Computed values

Crystal & Case & Method & Remark & Result \\
\hline
clean Si(001)-2×1 & band of the Si-H stretch of SiH bonded to three Si (one mode per cell) at the reacting site after the step NH3(g) → NH2* + H* (at the two atoms of one dimer (bare Si and bare Si)), 2.4 nm² cell & GGA-PBEsol & the product may have lower forms & average bond length for the stretching mode 1.507 angstrom \\
fluorinated wurtzite ZnO(0001), with 5.6 bridging F per nm² & band of the symmetric Zn-F stretch of F bonded to three Zn (mixed with the motion of the slab's own bonds; 6 modes per cell), 1.1 nm² cell & rev-vdW-DF2 & the slab has an unscreened polarization field & average bond length for the stretching mode 2.156 angstrom \\
a-SiO2 surface at a coverage of 4.1 OH/nm² & band of the Si-O stretch of OH bonded to Si (mixed with the bend of OH bonded to Si; one mode per cell) at the reacting site after the step O-H* + Si(nPr)Cl3 → O-Si(nPr)Cl2* + HCl, 1.5 nm² cell & r2SCAN+rVV10 & one small patch, and a learned potential made the glass; the product may have lower forms & average bond length for the stretching mode 1.627 angstrom; k_∥ (Cartesian, interatomic, along the bond) 26.4 eV/Å²; fraction of the band's vibrational character from the assigned motion 36 % \\
α-Al2O3(0001) (hydroxylated, bridging OH: 15.3 nm⁻²) & band of the Mo-O stretch of O bonded to Al and Mo (one mode per cell) at the reacting site before the step O-MoF5* + H2O → O-MoF4(OH)* + HF (earlier: MoF6 binds at O-H and loses F as HF), 1.4 nm² cell & rev-vdW-DF2 & - & average bond length for the stretching mode 1.772 angstrom \\
hydroxylated (-111)-oriented monoclinic HfO2 surface with 2.3 × 10¹⁴ terminal and 2.3 × 10¹⁴ bridging OH per cm² & band of the O-C stretch of C bonded to Mo and O (the lower in wavenumber of 2 such; one mode per cell) at the reacting site after the step Mo(CO)6 → Mo(CO)5* + CO, 1.3 nm² cell & r2SCAN+rVV10 & the product may have lower forms & average bond length for the stretching mode 1.166 angstrom; k_∥ (Cartesian, interatomic, along the bond) 86.7 eV/Å² \\
(0001)-oriented β-Si3N4 with 6.0 NH2 and 6.0 NH surface species per nm² & band of the C-H stretch of CH3 bonded to N (mixed with the symmetric C-H stretch of CH3 bonded to N; the 3rd highest in wavenumber of 3 such; 2 modes per cell) at the reacting site after the step N-H* + Hf(NMe2)4 → N-Hf(NMe2)3* + HNMe2, 1.5 nm² cell & r2SCAN+rVV10 & the product may have lower forms & average bond length for the stretching mode 1.107 angstrom; k_∥ (Cartesian, interatomic, along the bond) 25.7 eV/Å²; fraction of the band's vibrational character from the assigned motion 77 % \\
H/4H-SiC(000-1) (1 ML, C on-top sites) & band of the C-H stretch of CH bonded to three Si (12 modes per cell), 1.0 nm² cell & GGA-PBEsol & - & average bond length for the stretching mode 1.111 angstrom \\
Si0.5Ge0.5(100), with OH on each dimer's Si and H on its Ge, on alternate sides of the row & band of the O-H stretch of OH bonded to Si (4 modes per cell), 1.2 nm² cell & rev-vdW-DF2 & one random arrangement of the alloy & average bond length for the stretching mode 0.973 angstrom \\